Relaxed structures from a DFT study of InMe3 adsorbed on hydroxylated α-Al2O3(1-102), with 4.1 terminal OH and 4.1 bridging OH per nm²

They can include metastable forms and reference structures, such as a clean host or a free molecule. Learned potentials proposed many of the starting structures, and made any amorphous part.

A slab (Al60C3H29InO100), relaxed in r2SCAN+rVV10 with the first 65 atoms held:
193
Lattice="10.7983 0 0 0.6738 11.2722 0 0 0 34" pbc="T T F"
H 9.309 0.597 5
H 5.128 2.852 5.002
H 0.938 5.106 5
H 7.551 7.364 5.001
H 3.372 9.616 5.002
O 9.184 0.006 5.743
O 5 2.26 5.744
O 0.815 4.515 5.743
O 7.428 6.771 5.744
O 3.245 9.024 5.744
H 6.199 1.309 6.363
H 2.016 3.564 6.362
H 8.631 5.818 6.363
H 4.444 8.073 6.362
H 11.059 10.328 6.363
O 6.59 0.655 7.027
O 2.405 2.909 7.026
O 9.019 5.164 7.027
O 4.834 7.418 7.027
O 0.65 9.673 7.026
O 1.938 0.255 7.116
O 8.552 2.51 7.116
O 4.368 4.764 7.116
O 10.981 7.018 7.116
O 6.796 9.273 7.116
Al 8.48 0.653 7.254
Al 4.296 2.907 7.255
Al 10.91 5.162 7.255
Al 6.725 7.416 7.255
Al 2.541 9.671 7.255
Al 1.013 1.689 7.575
Al 7.627 3.944 7.575
Al 3.443 6.198 7.575
Al 10.056 8.452 7.575
Al 5.872 10.707 7.576
O 10.252 0.896 8.113
O 4.387 1.123 8.067
O 6.068 3.151 8.114
O 0.202 3.378 8.067
O 1.883 5.405 8.114
O 6.816 5.633 8.067
O 8.497 7.659 8.114
O 2.631 7.887 8.067
O 4.312 9.914 8.114
O 9.245 10.141 8.067
Al 2.867 0.288 8.807
Al 9.481 2.543 8.807
Al 5.297 4.797 8.807
Al 1.112 7.052 8.807
Al 7.726 9.306 8.807
Al 6.195 1.466 8.877
Al 2.01 3.721 8.877
Al 8.624 5.976 8.878
Al 4.439 8.23 8.877
Al 11.053 10.484 8.877
O 7.992 1.322 9.22
O 1.819 1.793 9.235
O 3.807 3.576 9.22
O 8.433 4.047 9.235
O 10.421 5.831 9.22
O 4.249 6.301 9.235
O 6.236 8.085 9.22
O 10.862 8.556 9.235
O 2.051 10.34 9.22
O 6.678 10.811 9.236
O 10.099 2.155 10.535
O 5.91 4.404 10.539
O 1.727 6.664 10.534
O 8.338 8.919 10.537
O 4.154 11.174 10.541
O 5.491 1.718 10.56
O 1.309 3.976 10.557
O 7.919 6.231 10.558
O 3.737 8.487 10.558
O 10.351 10.739 10.555
Al 8.588 0.923 10.9
Al 1.113 2.056 10.932
Al 4.401 3.174 10.901
Al 7.718 4.311 10.93
Al 11.018 5.434 10.899
Al 3.536 6.569 10.929
Al 6.827 7.689 10.901
Al 10.147 8.827 10.928
Al 2.654 9.95 10.906
Al 5.957 11.08 10.93
O 7.095 0.097 11.636
O 1.235 0.349 11.621
O 2.916 2.345 11.635
O 7.845 2.6 11.61
O 9.526 4.605 11.627
O 3.661 4.854 11.61
O 5.34 6.855 11.628
O 10.273 7.114 11.607
O 1.158 9.115 11.629
O 6.087 9.368 11.611
Al 3.036 0.639 12.348
Al 6.356 1.766 12.346
Al 9.664 2.891 12.299
Al 2.167 4.024 12.339
Al 5.463 5.142 12.308
Al 8.781 6.285 12.332
Al 1.285 7.404 12.302
Al 4.595 8.538 12.343
Al 7.891 9.656 12.309
Al 11.222 10.785 12.344
O 4.848 0.549 12.722
O 9.453 0.97 12.671
O 0.673 2.79 12.703
O 5.268 3.223 12.69
O 7.272 5.053 12.705
O 1.079 5.486 12.675
O 3.089 7.303 12.7
O 7.691 7.739 12.681
O 9.702 9.561 12.7
O 3.514 9.995 12.694
O 6.957 1.392 14.037
O 8.941 3.16 13.983
O 2.77 3.637 14.017
O 4.748 5.405 14.004
O 9.371 5.888 14.018
O 0.56 7.664 13.997
O 5.197 8.123 14.015
O 7.169 9.927 14.001
O 1.013 10.393 14.027
O 2.369 0.894 14.057
Al 8.77 1.227 14.344
Al 0.367 5.75 14.344
Al 1.322 2.367 14.436
Al 4.551 3.465 14.361
Al 7.899 4.659 14.422
Al 3.697 6.919 14.43
Al 6.989 7.997 14.359
Al 10.313 9.164 14.424
Al 2.838 10.29 14.399
Al 5.402 0.136 14.457
O 10.565 1.567 15.143
O 0.495 4.079 15.099
O 7.129 6.315 15.14
O 2.926 8.56 15.12
O 9.544 10.819 15.116
O 4.711 1.824 15.198
O 6.375 3.84 15.182
O 2.172 6.088 15.171
O 8.793 8.339 15.16
O 4.616 10.548 15.21
Al 9.769 3.257 15.626
Al 5.567 5.527 15.64
Al 7.987 10.021 15.647
Al 1.369 7.777 15.656
Al 6.512 2.025 15.887
Al 3.157 1.015 15.982
Al 2.225 4.314 15.957
Al 8.879 6.537 15.988
Al 4.694 8.792 15.994
Al 11.31 11.051 15.952
O 6.395 0.183 16.122
O 2.143 2.487 16.113
O 8.817 4.67 16.113
O 4.63 6.936 16.113
O 11.22 9.193 16.124
O 8.39 2.03 16.175
O 4.146 4.317 16.217
O 10.762 6.56 16.227
O 6.595 8.805 16.218
O 2.366 11.017 16.217
H 8.775 1.378 16.846
H 4.445 3.687 16.892
H 0.365 5.895 16.874
H 6.991 8.148 16.874
H 2.701 10.361 16.887
H 4.745 0.364 17.548
O 9.958 0.447 17.476
O 1.565 4.957 17.498
O 8.096 7.089 17.502
O 6.174 2.626 17.614
O 3.974 9.288 17.55
H 6.837 3.299 17.811
C 3.853 0.883 17.913
H 3.858 1.955 18.093
H 1.375 4.319 18.188
H 8.619 7.385 18.247
H 3.817 8.559 18.153
H 10.563 11.145 18.238
H 3.198 0.304 18.55
H 8.45 10.971 18.48
H 7.07 9.947 18.936
C 7.694 10.787 19.244
In 5.751 1.257 19.344
H 8.18 10.557 20.192
H 4.715 3.557 20.338
C 5.221 2.725 20.829
H 6.102 3.102 21.347
H 4.546 2.294 21.569

A slab (Al60C3H29InO100), relaxed in r2SCAN+rVV10 with the first 65 atoms held:
193
Lattice="10.7983 0 0 0.6738 11.2722 0 0 0 34" pbc="T T F"
H 9.309 0.597 5
H 5.128 2.852 5.002
H 0.938 5.106 5
H 7.551 7.364 5.001
H 3.372 9.616 5.002
O 9.184 0.006 5.743
O 5 2.26 5.744
O 0.815 4.515 5.743
O 7.428 6.771 5.744
O 3.245 9.024 5.744
H 6.199 1.309 6.363
H 2.016 3.564 6.362
H 8.631 5.818 6.363
H 4.444 8.073 6.362
H 11.059 10.328 6.363
O 6.59 0.655 7.027
O 2.405 2.909 7.026
O 9.019 5.164 7.027
O 4.834 7.418 7.027
O 0.65 9.673 7.026
O 1.938 0.255 7.116
O 8.552 2.51 7.116
O 4.368 4.764 7.116
O 10.981 7.018 7.116
O 6.796 9.273 7.116
Al 8.48 0.653 7.254
Al 4.296 2.907 7.255
Al 10.91 5.162 7.255
Al 6.725 7.416 7.255
Al 2.541 9.671 7.255
Al 1.013 1.689 7.575
Al 7.627 3.944 7.575
Al 3.443 6.198 7.575
Al 10.056 8.452 7.575
Al 5.872 10.707 7.576
O 10.252 0.896 8.113
O 4.387 1.123 8.067
O 6.068 3.151 8.114
O 0.202 3.378 8.067
O 1.883 5.405 8.114
O 6.816 5.633 8.067
O 8.497 7.659 8.114
O 2.631 7.887 8.067
O 4.312 9.914 8.114
O 9.245 10.141 8.067
Al 2.867 0.288 8.807
Al 9.481 2.543 8.807
Al 5.297 4.797 8.807
Al 1.112 7.052 8.807
Al 7.726 9.306 8.807
Al 6.195 1.466 8.877
Al 2.01 3.721 8.877
Al 8.624 5.976 8.878
Al 4.439 8.23 8.877
Al 11.053 10.484 8.877
O 7.992 1.322 9.22
O 1.819 1.793 9.235
O 3.807 3.576 9.22
O 8.433 4.047 9.235
O 10.421 5.831 9.22
O 4.249 6.301 9.235
O 6.236 8.085 9.22
O 10.862 8.556 9.235
O 2.051 10.34 9.22
O 6.678 10.811 9.236
O 10.099 2.155 10.535
O 5.91 4.404 10.539
O 1.727 6.664 10.534
O 8.338 8.919 10.537
O 4.154 11.174 10.541
O 5.491 1.719 10.56
O 1.309 3.976 10.557
O 7.919 6.231 10.557
O 3.737 8.487 10.558
O 10.351 10.739 10.555
Al 8.588 0.923 10.9
Al 1.113 2.056 10.932
Al 4.401 3.174 10.901
Al 7.718 4.311 10.93
Al 11.018 5.434 10.899
Al 3.536 6.569 10.929
Al 6.827 7.689 10.901
Al 10.147 8.827 10.928
Al 2.654 9.95 10.906
Al 5.957 11.08 10.93
O 7.095 0.097 11.636
O 1.235 0.349 11.621
O 2.916 2.345 11.635
O 7.845 2.6 11.61
O 9.526 4.605 11.627
O 3.661 4.854 11.61
O 5.34 6.855 11.628
O 10.273 7.114 11.607
O 1.158 9.115 11.629
O 6.087 9.368 11.611
Al 3.036 0.639 12.348
Al 6.356 1.766 12.346
Al 9.664 2.891 12.299
Al 2.167 4.024 12.339
Al 5.463 5.142 12.308
Al 8.781 6.285 12.332
Al 1.285 7.404 12.302
Al 4.595 8.538 12.343
Al 7.891 9.656 12.309
Al 11.222 10.785 12.344
O 4.848 0.549 12.722
O 9.453 0.97 12.671
O 0.673 2.79 12.703
O 5.268 3.224 12.689
O 7.272 5.053 12.705
O 1.079 5.486 12.675
O 3.089 7.303 12.7
O 7.691 7.739 12.681
O 9.702 9.561 12.7
O 3.514 9.995 12.694
O 6.957 1.392 14.037
O 8.941 3.16 13.983
O 2.77 3.638 14.017
O 4.748 5.405 14.004
O 9.37 5.888 14.018
O 0.56 7.664 13.997
O 5.197 8.123 14.015
O 7.168 9.927 14.002
O 1.012 10.393 14.027
O 2.369 0.894 14.057
Al 8.77 1.227 14.344
Al 0.367 5.75 14.344
Al 1.322 2.367 14.436
Al 4.551 3.465 14.36
Al 7.899 4.66 14.422
Al 3.697 6.919 14.43
Al 6.989 7.997 14.359
Al 10.313 9.164 14.424
Al 2.837 10.29 14.399
Al 5.402 0.136 14.457
O 10.565 1.567 15.143
O 0.495 4.079 15.099
O 7.129 6.316 15.14
O 2.926 8.56 15.12
O 9.544 10.819 15.116
O 4.711 1.824 15.198
O 6.375 3.84 15.182
O 2.172 6.088 15.171
O 8.793 8.34 15.161
O 4.616 10.548 15.21
Al 9.769 3.257 15.626
Al 5.567 5.527 15.64
Al 7.987 10.021 15.647
Al 1.369 7.777 15.656
Al 6.512 2.026 15.887
Al 3.157 1.015 15.982
Al 2.225 4.314 15.956
Al 8.879 6.537 15.988
Al 4.694 8.792 15.995
Al 11.31 11.051 15.952
O 6.396 0.183 16.123
O 2.143 2.487 16.113
O 8.817 4.67 16.113
O 4.63 6.936 16.113
O 11.22 9.193 16.124
O 8.39 2.03 16.176
O 4.147 4.317 16.217
O 10.762 6.56 16.227
O 6.595 8.805 16.218
O 2.366 11.017 16.217
H 8.774 1.378 16.846
H 4.446 3.687 16.892
H 0.365 5.895 16.874
H 6.991 8.148 16.874
H 2.701 10.361 16.887
O 9.957 0.447 17.476
O 1.565 4.957 17.498
O 8.096 7.089 17.502
H 4.747 0.367 17.55
O 6.172 2.63 17.613
O 3.973 9.288 17.55
H 6.836 3.303 17.808
C 3.853 0.885 17.913
H 3.853 1.957 18.091
H 1.374 4.319 18.188
H 8.619 7.382 18.248
H 3.815 8.559 18.153
H 10.56 11.143 18.237
H 3.198 0.304 18.55
H 8.444 10.988 18.487
H 7.073 9.96 18.958
In 5.745 1.271 19.349
C 7.694 10.806 19.256
H 8.186 10.586 20.203
H 4.686 3.569 20.323
C 5.203 2.748 20.821
H 6.081 3.141 21.332
H 4.535 2.317 21.567

A slab (Al60C3H29InO100), relaxed in r2SCAN+rVV10 with the first 65 atoms held:
193
Lattice="10.7983 0 0 0.6738 11.2722 0 0 0 34" pbc="T T F"
H 9.309 0.597 5
H 5.128 2.852 5.002
H 0.938 5.106 5
H 7.551 7.364 5.001
H 3.372 9.616 5.002
O 9.184 0.006 5.743
O 5 2.26 5.744
O 0.815 4.515 5.743
O 7.428 6.771 5.744
O 3.245 9.024 5.744
H 6.199 1.309 6.363
H 2.016 3.564 6.362
H 8.631 5.818 6.363
H 4.444 8.073 6.362
H 11.059 10.328 6.363
O 6.59 0.655 7.027
O 2.405 2.909 7.026
O 9.019 5.164 7.027
O 4.834 7.418 7.027
O 0.65 9.673 7.026
O 1.938 0.255 7.116
O 8.552 2.51 7.116
O 4.368 4.764 7.116
O 10.981 7.018 7.116
O 6.796 9.273 7.116
Al 8.48 0.653 7.254
Al 4.296 2.907 7.255
Al 10.91 5.162 7.255
Al 6.725 7.416 7.255
Al 2.541 9.671 7.255
Al 1.013 1.689 7.575
Al 7.627 3.944 7.575
Al 3.443 6.198 7.575
Al 10.056 8.452 7.575
Al 5.872 10.707 7.576
O 10.252 0.896 8.113
O 4.387 1.123 8.067
O 6.068 3.151 8.114
O 0.202 3.378 8.067
O 1.883 5.405 8.114
O 6.816 5.633 8.067
O 8.497 7.659 8.114
O 2.631 7.887 8.067
O 4.312 9.914 8.114
O 9.245 10.141 8.067
Al 2.867 0.288 8.807
Al 9.481 2.543 8.807
Al 5.297 4.797 8.807
Al 1.112 7.052 8.807
Al 7.726 9.306 8.807
Al 6.195 1.466 8.877
Al 2.01 3.721 8.877
Al 8.624 5.976 8.878
Al 4.439 8.23 8.877
Al 11.053 10.484 8.877
O 7.992 1.322 9.22
O 1.819 1.793 9.235
O 3.807 3.576 9.22
O 8.433 4.047 9.235
O 10.421 5.831 9.22
O 4.249 6.301 9.235
O 6.236 8.085 9.22
O 10.862 8.556 9.235
O 2.051 10.34 9.22
O 6.678 10.811 9.236
O 10.095 2.153 10.535
O 5.914 4.41 10.537
O 1.724 6.666 10.536
O 8.337 8.916 10.543
O 4.159 11.171 10.536
O 5.494 1.72 10.557
O 1.307 3.979 10.555
O 7.921 6.232 10.562
O 3.738 8.486 10.556
O 10.348 10.736 10.558
Al 8.585 0.921 10.901
Al 1.105 2.057 10.929
Al 4.406 3.177 10.899
Al 7.722 4.314 10.93
Al 11.014 5.435 10.9
Al 3.533 6.571 10.928
Al 6.836 7.695 10.905
Al 10.142 8.825 10.931
Al 2.647 9.942 10.901
Al 5.97 11.075 10.933
O 7.099 0.09 11.636
O 1.231 0.346 11.608
O 2.915 2.348 11.625
O 7.844 2.602 11.608
O 9.525 4.605 11.634
O 3.662 4.859 11.606
O 5.343 6.86 11.628
O 10.271 7.113 11.614
O 1.154 9.114 11.631
O 6.094 9.366 11.625
Al 3.047 0.635 12.304
Al 6.354 1.768 12.343
Al 9.651 2.887 12.306
Al 2.17 4.027 12.328
Al 5.469 5.148 12.303
Al 8.781 6.284 12.346
Al 1.278 7.405 12.31
Al 4.602 8.533 12.342
Al 7.895 9.657 12.346
Al 11.213 10.787 12.342
O 4.854 0.535 12.707
O 9.448 0.97 12.677
O 0.663 2.798 12.693
O 5.267 3.23 12.677
O 7.276 5.056 12.711
O 1.081 5.485 12.678
O 3.088 7.304 12.699
O 7.697 7.739 12.703
O 9.704 9.56 12.716
O 3.509 9.989 12.678
O 2.327 0.905 13.989
O 6.954 1.377 14.02
O 8.934 3.155 13.993
O 2.765 3.635 14.009
O 4.754 5.412 13.995
O 9.382 5.887 14.033
O 0.561 7.671 14.007
O 5.193 8.136 14.021
O 1.008 10.399 14.026
O 7.217 9.912 14.063
Al 5.486 0.13 14.444
Al 8.743 1.216 14.358
Al 1.282 2.406 14.417
Al 4.557 3.482 14.351
Al 7.882 4.642 14.433
Al 0.393 5.737 14.356
Al 3.7 6.907 14.421
Al 7.003 8.025 14.391
Al 2.806 10.254 14.352
Al 10.295 9.178 14.453
O 10.558 1.579 15.136
O 4.685 1.81 15.114
O 0.509 4.054 15.114
O 2.924 8.562 15.112
O 6.366 3.829 15.168
O 2.186 6.078 15.166
O 7.122 6.314 15.169
O 8.802 8.308 15.231
O 4.615 10.585 15.161
O 9.555 10.828 15.157
Al 3.139 1.007 15.646
Al 9.756 3.246 15.645
Al 5.547 5.514 15.654
Al 1.372 7.773 15.663
Al 8.923 6.521 15.932
Al 8.021 10.05 15.878
Al 6.447 2.05 15.977
Al 2.276 4.289 15.975
Al 4.658 8.804 15.955
Al 11.345 11.085 15.964
O 6.34 0.216 16.124
O 2.205 2.436 16.107
O 8.823 4.67 16.11
O 4.615 6.942 16.118
O 11.248 9.212 16.131
O 8.353 2.039 16.206
O 4.162 4.295 16.205
O 10.796 6.543 16.211
O 6.535 8.774 16.203
O 2.43 11.053 16.188
H 8.753 1.416 16.879
H 4.559 3.644 16.869
H 0.385 5.884 16.873
H 6.794 8.103 16.861
H 2.82 10.401 16.859
H 9.307 9.406 17.322
O 10.113 0.554 17.486
O 5.768 2.72 17.493
O 1.564 4.917 17.49
O 3.982 9.439 17.488
O 8.351 6.898 17.637
H 8.069 6.055 18.012
H 7.563 9.544 18.06
C 8.616 9.788 18.083
H 5.621 2.125 18.23
H 1.436 4.309 18.219
H 3.756 8.82 18.184
H 10.127 0.041 18.293
H 8.802 10.815 18.364
H 1.072 8.638 18.623
H 0.988 6.89 18.94
C 0.683 7.874 19.3
In 9.317 8.077 19.366
H 1.117 8.022 20.291
H 6.91 7.544 20.552
C 7.936 7.387 20.885
H 8.08 6.324 21.087
H 8.08 7.927 21.821

A slab (Al60C3H29InO100), relaxed in r2SCAN+rVV10 with the first 65 atoms held:
193
Lattice="10.7983 0 0 0.6738 11.2722 0 0 0 34" pbc="T T F"
H 9.309 0.597 5
H 5.128 2.852 5.002
H 0.938 5.106 5
H 7.551 7.364 5.001
H 3.372 9.616 5.002
O 9.184 0.006 5.743
O 5 2.26 5.744
O 0.815 4.515 5.743
O 7.428 6.771 5.744
O 3.245 9.024 5.744
H 6.199 1.309 6.363
H 2.016 3.564 6.362
H 8.631 5.818 6.363
H 4.444 8.073 6.362
H 11.059 10.328 6.363
O 6.59 0.655 7.027
O 2.405 2.909 7.026
O 9.019 5.164 7.027
O 4.834 7.418 7.027
O 0.65 9.673 7.026
O 1.938 0.255 7.116
O 8.552 2.51 7.116
O 4.368 4.764 7.116
O 10.981 7.018 7.116
O 6.796 9.273 7.116
Al 8.48 0.653 7.254
Al 4.296 2.907 7.255
Al 10.91 5.162 7.255
Al 6.725 7.416 7.255
Al 2.541 9.671 7.255
Al 1.013 1.689 7.575
Al 7.627 3.944 7.575
Al 3.443 6.198 7.575
Al 10.056 8.452 7.575
Al 5.872 10.707 7.576
O 10.252 0.896 8.113
O 4.387 1.123 8.067
O 6.068 3.151 8.114
O 0.202 3.378 8.067
O 1.883 5.405 8.114
O 6.816 5.633 8.067
O 8.497 7.659 8.114
O 2.631 7.887 8.067
O 4.312 9.914 8.114
O 9.245 10.141 8.067
Al 2.867 0.288 8.807
Al 9.481 2.543 8.807
Al 5.297 4.797 8.807
Al 1.112 7.052 8.807
Al 7.726 9.306 8.807
Al 6.195 1.466 8.877
Al 2.01 3.721 8.877
Al 8.624 5.976 8.878
Al 4.439 8.23 8.877
Al 11.053 10.484 8.877
O 7.992 1.322 9.22
O 1.819 1.793 9.235
O 3.807 3.576 9.22
O 8.433 4.047 9.235
O 10.421 5.831 9.22
O 4.249 6.301 9.235
O 6.236 8.085 9.22
O 10.862 8.556 9.235
O 2.051 10.34 9.22
O 6.678 10.811 9.236
O 10.1 2.155 10.535
O 5.91 4.404 10.539
O 1.727 6.664 10.534
O 8.338 8.919 10.537
O 4.154 11.174 10.541
O 5.491 1.718 10.56
O 1.309 3.976 10.557
O 7.919 6.231 10.557
O 3.737 8.487 10.558
O 10.351 10.739 10.555
Al 8.588 0.923 10.9
Al 1.113 2.056 10.932
Al 4.401 3.174 10.901
Al 7.718 4.311 10.93
Al 11.018 5.434 10.899
Al 3.536 6.569 10.929
Al 6.827 7.689 10.901
Al 10.147 8.827 10.928
Al 2.654 9.95 10.906
Al 5.957 11.08 10.93
O 7.095 0.097 11.636
O 1.235 0.349 11.621
O 2.916 2.345 11.635
O 7.845 2.6 11.61
O 9.526 4.605 11.627
O 3.661 4.854 11.61
O 5.34 6.855 11.628
O 10.273 7.114 11.607
O 1.158 9.115 11.629
O 6.087 9.368 11.611
Al 3.036 0.639 12.348
Al 6.356 1.766 12.346
Al 9.664 2.891 12.299
Al 2.167 4.024 12.339
Al 5.463 5.142 12.308
Al 8.781 6.285 12.332
Al 1.285 7.404 12.302
Al 4.595 8.538 12.343
Al 7.891 9.656 12.309
Al 11.222 10.785 12.344
O 4.848 0.549 12.722
O 9.453 0.97 12.671
O 0.673 2.79 12.703
O 5.268 3.223 12.689
O 7.272 5.052 12.705
O 1.079 5.486 12.675
O 3.089 7.302 12.7
O 7.691 7.739 12.681
O 9.702 9.561 12.7
O 3.514 9.995 12.694
O 6.957 1.392 14.037
O 8.941 3.159 13.983
O 2.77 3.637 14.017
O 4.748 5.404 14.004
O 9.371 5.888 14.018
O 0.56 7.664 13.997
O 5.197 8.123 14.015
O 7.169 9.927 14.001
O 1.013 10.393 14.027
O 2.369 0.894 14.057
Al 8.77 1.227 14.344
Al 0.367 5.75 14.344
Al 1.322 2.367 14.436
Al 4.551 3.465 14.36
Al 7.899 4.659 14.422
Al 3.697 6.919 14.43
Al 6.989 7.997 14.359
Al 10.313 9.164 14.424
Al 2.838 10.29 14.399
Al 5.402 0.135 14.457
O 10.565 1.567 15.143
O 0.496 4.079 15.099
O 7.129 6.315 15.14
O 2.926 8.56 15.12
O 9.544 10.819 15.116
O 4.711 1.824 15.198
O 6.375 3.84 15.183
O 2.172 6.088 15.171
O 8.794 8.339 15.16
O 4.616 10.547 15.21
Al 9.769 3.257 15.625
Al 5.567 5.527 15.641
Al 7.987 10.021 15.647
Al 1.369 7.777 15.656
Al 6.512 2.025 15.887
Al 3.157 1.015 15.982
Al 2.225 4.314 15.957
Al 8.879 6.537 15.988
Al 4.694 8.792 15.994
Al 11.31 11.051 15.952
O 6.395 0.183 16.122
O 2.143 2.487 16.113
O 8.817 4.67 16.113
O 4.63 6.935 16.113
O 11.22 9.193 16.124
O 8.39 2.03 16.175
O 4.146 4.317 16.217
O 10.762 6.56 16.227
O 6.595 8.805 16.217
O 2.366 11.017 16.217
H 8.775 1.378 16.846
H 4.445 3.686 16.892
H 0.365 5.895 16.874
H 6.991 8.147 16.873
H 2.701 10.361 16.887
H 4.744 0.362 17.546
O 9.959 0.447 17.476
O 1.565 4.957 17.498
O 8.096 7.089 17.501
O 3.974 9.288 17.55
O 6.174 2.623 17.614
H 6.837 3.297 17.813
C 3.854 0.883 17.913
H 3.86 1.954 18.094
H 1.375 4.319 18.188
H 8.619 7.387 18.246
H 3.817 8.559 18.153
H 10.565 11.145 18.239
H 3.198 0.303 18.55
H 8.451 10.961 18.473
H 7.067 9.939 18.924
C 7.694 10.776 19.235
In 5.756 1.249 19.341
H 8.177 10.541 20.183
H 4.722 3.545 20.347
C 5.235 2.714 20.832
H 6.121 3.095 21.34
H 4.57 2.281 21.579

The free adsorbate (C3H9In), relaxed in r2SCAN+rVV10:
13
C3H9In
In 0.009 0 -0.004
C -1.546 -0.151 -1.509
H -1.767 0.829 -1.934
H -2.463 -0.522 -1.046
H -1.267 -0.833 -2.312
C 1.641 -1.428 0.023
H 2.09 -1.506 1.012
H 2.415 -1.098 -0.674
H 1.305 -2.414 -0.298
C -0.087 1.579 1.48
H 0.911 1.896 1.785
H -0.639 2.442 1.109
H -0.602 1.206 2.368
